Computed values

At the RPBE level, a single In adatom at a close-packed step of Ni(100) shows a d(Ni)_min at the bottom of the step of 2.66 Å, a Bader charge at the step's foot of 0.37 e and an absolute Hirshfeld spin moment at the foot of the step of 0.08 μB.